First-principles data

With HSE06 on r²SCAN geometries, we obtain for substitutional V on the Si site at the Si-core 30° Shockley partial in SiC (silicon carbide) [F-43m, No. 216] (Burgers vector 1/6⟨112⟩, line along ⟨110⟩, glide plane (111), core structure: glide set, with its core atoms paired along the line, one defect per 12.3 Å of line) (remark: the same calculation in r2SCAN missed its lab check in Si) a binding energy to the dislocation (positive if they attract, Fermi level at mid-gap, charge 0 at the core and +1 in the bulk) of 0.61 eV, a binding energy to the dislocation (positive if they attract, charge +1) of 0.40 eV and a binding energy to the dislocation (positive if they attract, charge 0) of 0.66 eV. With HSE06 on r²SCAN geometries, we obtain for interstitial silicon atom at a 90° Shockley partial dislocation in Si (silicon) [Fd-3m, No. 227] (Burgers vector 1/6⟨112⟩, line along ⟨110⟩, glide plane (111), core structure: glide set, with the single-period reconstruction, one defect per 15.4 Å of line) (remark: the same calculation in r2SCAN missed its lab check; may include the metastable core's own relaxation) a binding energy to the dislocation (positive if they attract, Fermi level 0.1 eV above the valence band) of 1.04 eV and a binding energy to the dislocation (positive if they attract, Fermi level 0.98 eV above the valence band) of 2.42 eV.